Calculated properties

Formula & Space group & System & Method & Remark & Result \\
\hline
[1-10] asymmetric tilt Σ3 (771)/(113) GB of Ge (diamond structure) & - & - & HSE06 & from thin grains and few k-points, so it can be tenths of an eV off; a lower structure may exist & calculated band gap 0.32 eV; highest occupied level relative to the bulk valence band maximum 0.04 eV; lowest empty level relative to the bulk conduction band minimum -0.33 eV \\
Ta2Be & I4/mcm, no. 140 & (001) top surface, current in that plane and perpendicular to [100], single crystal with fully diffuse surfaces & r²SCAN + a Boltzmann size-effect model & not checked against measurements; its bulk resistivity comes from a calculation that missed its lab check & thin-film resistivity at 295 K (5 nm thick) 50.3 μΩ cm; thin-film resistivity at 295 K (10 nm thick) 43.0 μΩ cm; thin-film resistivity at 295 K (20 nm thick) 39.4 μΩ cm \\
reaction Ru(PF3)4* → Ru(PF3)3* + PF3* on Ru/Si-terminated CsCl-type RuSi(110) & - & - & optB88-vdW//rev-vdW-DF2 & this method puts whole depositions too far uphill & reaction energy (each species adsorbed separately) -1.53 eV \\
Y3Rh3Ga8 & Immm, no. 71 & r2SCAN structure, axes a < b < c & HSE06 + Boltzmann transport with a constant mean free path & not checked against measurements & transverse orbital magnetoresistance Δρ/ρ (averaged over three axes, with field times mean free path at 100 T nm) 4.1 %; transverse orbital magnetoresistance Δρ/ρ (averaged over three axes, with field times mean free path at 1000 T nm) 93 %; longitudinal orbital magnetoresistance Δρ/ρ (averaged over three axes, with field times mean free path at 100 T nm) 2.0 %; longitudinal orbital magnetoresistance Δρ/ρ (averaged over three axes, with field times mean free path at 1000 T nm) 28 % \\
a single Ru adatom on Ru(0001) with Pb in a quarter of its top layer & - & - & transition-state theory on r²SCAN+rVV10 with PBEsol's prefactor & not checked against measurements; the adatom is metastable, as it's lower once it enters or rearranges the surface; the program warned about an electronic state; the slab's magnetism may be an artefact; the added element's arrangement is assumed; the prefactor is assumed, and may be tenfold off & rate per path of exchange with a surface atom (25 °C) 2.8e-09 s⁻¹; rate per path of exchange with a surface atom (100 °C) 5e-05 s⁻¹; rate per path of exchange with a surface atom (250 °C) 3.6 s⁻¹; rate per path of exchange with a surface atom (400 °C) 1700 s⁻¹ \\
amorphous In-Ga-O with In:Ga = 1:1 & - & O atom (bonded to 1 In and 2 Ga; 2.66 Å from the defect) at interstitial H (charge -1; as a hydroxyl; nearest metals Ga at 2.4 Å, In at 2.6 Å, Ga at 2.9 Å, Ga at 3.0 Å and Ga at 3.1 Å) & HSE06 on r²SCAN geometries & such values missed their lab check; a learned potential made the glass; metals trap two of the electrons, and in HSE06 such forms are almost never as stable as charge +1; includes a lasting rearrangement of the glass & quadrupole coupling C_Q of ¹⁷O 4.76 MHz \\
4H-silicon carbide & - & bismuth replacing silicon (Bi_Si), 4H polytype, hexagonal (h) Si site, charge +1, no free-carrier scattering, averaged over directions & PBEsol (partly with r²SCAN force constants) + T-matrix and Boltzmann transport & the same calculation in r2SCAN missed its lab check on dopants that give free carriers; the defect's scattering is probably a little low; rough, as it's largely extrapolated to long waves; from a small supercell, whose images affect the defect strongly & lattice thermal conductivity at 300 K (1e21 defects/cm³) 35.3 W/(m K) \\
non-crystalline In–Ga–Zn oxide with [In]:[Ga]:[Zn] = 2:2:1 & - & In atom (bonded to 5 O at 2.00 to 2.22 Å), defect-free, quenched sample 1 & r²SCAN & such values missed their lab check, which had only other elements; a learned potential made the glass & quadrupole coupling C_Q of ¹¹⁵In 227 MHz; field-gradient asymmetry η 0.81 \\
the gas-phase reaction Sn(NMe2)3 → Sn(NMe2)2 + NMe2 & - & - & a collision-limit estimate on ωB97M(2)//PBE0-D3(BJ) & not checked against measurements & log10 of an upper bound on the high-pressure rate constant in s⁻¹ (200 °C) 10.4; log10 of an upper bound on the high-pressure rate constant in s⁻¹ (300 °C) 11.9; log10 of an upper bound on the high-pressure rate constant in s⁻¹ (400 °C) 13.0 \\
underdense amorphous InGaZnO4 of density 4.75 g/cm³ & - & Ga atom (bonded to 4 O at 1.77 to 1.88 Å), defect-free, quenched sample 7 & LAK on r²SCAN geometries & such values missed their lab check; a learned potential made the glass & quadrupole coupling C_Q of ⁷¹Ga -22.5 MHz \\
substrate-free ZrO2 film 8 cation layers thick, cut parallel to the (-101) plane of the monoclinic P21/c crystal & - & with 1 × (O replaced by 2 Cl) on each face per 35 Å² cell & PBEsol on r²SCAN+rVV10 geometries & not checked against measurements & surface energy (mean of both faces, relative to the crystal and free HCl and H2O at 0 K) 0.45 J/m2; energy relative to the bulk monoclinic (P21/c) phase and free HCl and H2O at 0 K 124.4 meV per cation; energy change from the bare film (per O replaced by 2 Cl, taking up HCl and giving off H2O, negative if favorable) -1.967 eV; magnitude of the difference between its faces' vacuum levels 0.00 eV \\
a-SiO2 (4.1 OH/nm²) & - & etch step (*O)SiF3 + COF2(g) → *OCOF + SiF4(g) (COF2 breaking the last Si-O back bond; once the site has reacted with 2 HF), at the Si that starts bonded to F at 1.56, F at 1.57, F at 1.57 and O at 1.60 Å, whose 1.60 Å bond breaks, 1.45 nm² cell & RPBE//r²SCAN+rVV10 & r2SCAN+rVV10 missed its lab check on barriers; one patch of a glass that a learned potential made; one site of one small amorphous model; the surface is metastable, as it has a lower form & activation barrier (from the adsorbed state) 1.97 eV; transition-state energy (relative to the separated reactants) 2.02 eV; reverse barrier (from the adsorbed products) 2.22 eV; overall barrier (largest rise from any state to a later one, desorption included) 2.02 eV \\
one Mo atom on free-standing monolayer h-BN with a four-atom hole (one N and its three neighbours) whose 6 rim atoms each carry one H & - & - & RPBE on r²SCAN+rVV10 geometries & the same calculation in r2SCAN+rVV10 missed its lab check; a lower state that displaces an atom of the sheet isn't counted & binding energy (at its deepest site, against the free atom, positive if bound) -0.10 eV; energy relative to an adatom on the pristine sheet (at its deepest site) -0.02 eV \\
a-WO3 surface (4.1 OH nm⁻²) representing the native oxide of tungsten & - & reaction O-[C3H9Si]* + HfCl4 → O-HfCl3* + [C3H9Si]Cl at a full inhibitor layer of (dimethylamino)trimethylsilane (bound by SiMe3(NMe2) + H* → SiC3H9* + C2H7N; 2.7 per nm²), 1.46 nm² cell, gas at 10 Pa & transition-state theory on rev-vdW-DF2//r²SCAN+rVV10 & not checked against measurements; from a constrained structure, not a true saddle; one patch of a glass that a learned potential made; with estimated vibrations & log10 of the net rate per site in s⁻¹, ignoring competing reactions (150 °C) -23.4; log10 of the net rate per site in s⁻¹, ignoring competing reactions (250 °C) -19.1; log10 of the net rate per site in s⁻¹, ignoring competing reactions (350 °C) -16.2 \\
near-interfacial V_O defect containing 2 added H atoms, a-Al2O3 on a-InGaZnO4 & - & 0.2 Å into the amorphous InGaZnO4 from interface 1 & r²SCAN & one site in one model; a lower structure may be missing; the passivant doesn't stay bonded at the defect; an unsure charge correction; its depth differs with its charge; includes a wider rearrangement of the stack; not checked against measurements & binding energy (positive if bound) relative to 2 separate atoms of interstitial H 4.7 Å into the amorphous InGaZnO4 (Fermi level at the VBM of amorphous InGaZnO4) -1.42 eV; binding energy (positive if bound) relative to 2 separate atoms of interstitial H 4.7 Å into the amorphous InGaZnO4 (Fermi level at mid-gap of amorphous InGaZnO4) -1.42 eV \\
oxygen vacancy near the a-HfO2/a-InGa3Zn2O8 interface & - & 0.7 Å into the amorphous InGa3Zn2O8 from interface 2, at a site bonded to 1 Ga + 1 Hf + 1 Zn, Fermi level at the VBM of amorphous InGa3Zn2O8, against O2 molecules & r²SCAN & one site in one model; not checked against measurements & formation energy (charge +1) 3.07 eV; formation energy (charge 0) 4.84 eV \\
amorphous Ga-Zn oxide (Ga:Zn = 2:1) & - & O atom (bonded to 3 Ga at 1.88 to 1.95 Å), defect-free, quenched sample 1 & r²SCAN & such values missed their lab check; a learned potential made the glass & quadrupole coupling C_Q of ¹⁷O 6.74 MHz; field-gradient asymmetry η 0.24 \\
clean tungsten (110) surface & - & reaction Ru(EtCp)2 → Ru(EtCp)* + EtCp* (Ru(EtCp)2 = bis(ethylcyclopentadienyl)ruthenium), 1.13 nm² cell & RPBE//r²SCAN+rVV10 & not checked against measurements & reaction energy (from the separated reactants to the adsorbed products) -1.15 eV \\
β-silicon nitride & P63/m, no. 176 & iron replacing silicon (Fe_Si), charge +1, spin 5/2, about Cs symmetry, nucleus: Si with 4 N at 1.72 to 1.74 Å, 3.1 Å from the atom with the most spin, mean of 2 alike & PBEsol on HSE06 geometries & a state with opposed spins is lower; not HSE06's ground state; not a gapped ground state in this method; the isotropic part lacks core polarization & isotropic ²⁹Si hyperfine coupling a -2.62 MHz; axial ²⁹Si hyperfine coupling b (A∥ = a + 2b) -0.54 MHz \\
rs-MgO (16-f.u. supercell, 2 Mg replaced with Be) & - & one quasi-random cell, (001) film at 0% biaxial strain, space group Cm, pseudocubic axes a ≤ b & PBEsol on r²SCAN+rVV10 geometries & not checked against measurements & mean Born effective charge of Be along a 1.93 e; mean Born effective charge of Be along b 1.98 e; mean Born effective charge of Be along c 1.93 e; mean Born effective charge of Mg along a 1.97 e; mean Born effective charge of Mg along b 1.96 e; mean Born effective charge of Mg along c 1.97 e \\
gas-phase reaction MnH(CO)5 → Mn(CO)5 + H & - & - & CCSD(T)//PBE0-D3(BJ) & not checked against measurements; a large T1 diagnostic & bond dissociation enthalpy at 298 K 293.8 kJ/mol \\
tetragonal (P42/nmc) HfO2 with Zr on 50% of the cation sites, with the dopants filling adjacent cation planes in turn, normal to the polar phase's a axis & - & stress-free, Hf16Zr16O64 cell & r²SCAN+rVV10 & - & effective coordination number of Zr 6.7; mean bond length of Zr 2.152 Å; effective coordination number of Hf 6.7; mean bond length of Hf 2.144 Å; effective coordination number of O 3.3; mean bond length of O 2.148 Å \\
Ta-site Ru in amorphous Ta36Si14N50 & - & mean over sites & r²SCAN & not checked against measurements; a learned potential made the glass; only 1 site gave a value; sites were chosen for an easy hop of the host's atom & barrier to hop into a neighbouring Ta vacancy 1.29 eV \\
Ir(111) surface with a 1/4 ML (2×2) oxygen overlayer in fcc hollow sites & - & surface O atom (bonded to 2 Si of the adsorbate; 1.8 Å above the adsorbate-free surface's top heavy atom) beside reacted Si2Cl6 (split into Cl2Si (on Ir and O), Cl3OSi (with O from the slab, on Ir) and Cl (on Ir)), coverage 0.98 per nm² & PBEsol ΔSCF on r²SCAN+rVV10 geometries & its lab check passed, but had no case like this; other products may be lower & core-level O 1s binding energy (from the Fermi level, calibrated to one measured line) 531.86 eV \\
dimer-reconstructed Si(100)-(2×1) surface with each dimer atom capped by one F & - & etch step (*Si)SiF3 → *SiF + SiF2(g) (SiF2 leaving; once the site has reacted with 2 F2), 1.18 nm² cell & transition-state theory on rev-vdW-DF2//r²SCAN+rVV10 & r2SCAN+rVV10 missed its lab check on barriers; the products lie above the transition state & log10 of the rate constant of crossing the barrier in s⁻¹ (25 °C) -19.6; log10 of the rate constant of crossing the barrier in s⁻¹ (250 °C) -5.6; log10 of the rate constant of crossing the barrier in s⁻¹ (600 °C) 1.9 \\
reaction Mo(acac)* → Mo(CH3C(O)CHC(CH2)O)* + H* on Mo(321) & - & acac: acetylacetonate & harmonic transition-state theory on optB88-vdW//rev-vdW-DF2 & the same calculation in rev-vdW-DF2 missed its lab check on barriers & log10 of the forward rate constant in s⁻¹ (200 °C) 7.7; log10 of the forward rate constant in s⁻¹ (300 °C) 8.5; log10 of the forward rate constant in s⁻¹ (400 °C) 9.1; log10 of the backward rate constant in s⁻¹ (300 °C, per site at unit coverages) 3.0 \\
the gas-phase dissociative ionization e⁻ + Ru(CO)2(CNMe) → Ru(CO)(CNMe)⁺ + CO + 2 e⁻ & - & CNMe: methyl isocyanide & r²SCAN-D4//ωB97X-D3(BJ) & not checked against measurements & thermochemical threshold energy at 0 K 8.56 eV \\
amorphous HfSiO4 & - & reaction Si-O + H2 → Si-H + H-O of one molecule with one Si-O bond, at one 1.61 Å bond picked as typical, with the attacked Si bonded to 4 O, and the leaving O to 2 Si at an angle of 136° to the bond & rev-vdW-DF2 on r²SCAN+rVV10 geometries & the same calculation in r2SCAN+rVV10 missed its lab check on reaction energies; a learned potential made the glass; other bonds change too; the search is unsure in glasses with a metal; the attacked bond doesn't fully break & reaction energy (from the free gas and the empty glass, negative if favourable) 1.67 eV \\
an isolated pair of neutral Li and Pt atoms & - & lowest electronic state found, relative to the separate atoms & scalar-relativistic LDA & not checked against measurements; lacks spin-orbit coupling, which matters here & interaction energy (0.7 Å apart) 121.7 eV; interaction energy (0.8 Å apart) 71.97 eV; interaction energy (0.9 Å apart) 42.66 eV; interaction energy (1 Å apart) 25.11 eV; interaction energy (1.1 Å apart) 14.53 eV; interaction energy (1.2 Å apart) 8.107 eV \\
amorphous Al2O3 layer on the SnO(001) substrate & - & Al atom (bonded to 4 O at 1.74 to 1.81 Å; 5.7 Å into the amorphous Al2O3 from the interface) in a stack & r²SCAN ΔSCF on HSE06+D3(BJ) geometries & atoms' shifts narrowly missed their lab check; one small model of the interface; the frozen core made Al's shifts 12% off in test molecules & core-level Al 2p binding-energy shift (relative to the mean line inside the amorphous Al2O3) -0.03 eV \\
S/Cu(110) with 1.4 S atoms nm⁻² adsorbed on the originally clean surface & - & 0.72 nm² cell & r²SCAN+rVV10 & - & mean Bader charge before the modification (surface Cu bonded to 1 S of the added atoms) -0.01 e; mean Bader charge after the modification (surface Cu bonded to 1 S of the added atoms) 0.15 e; mean length of the intact back bonds to Cu before the modification (surface Cu bonded to 1 S of the added atoms) 2.484 Å; mean length of the intact back bonds to Cu after the modification (surface Cu bonded to 1 S of the added atoms) 2.510 Å \\
O vacancy occupied by a single H atom in amorphous In-Ga-Zn-O (In:Ga:Zn = 10:1:1) & - & - & HSE06 (relaxed in HSE06) & a learned potential made the glass; not checked against measurements; in r2SCAN it would probably ionise first at some sites & standard deviation over sites of the lowest single-hop barrier (charge +1, from H on metal to a hydroxyl) 0.30 eV \\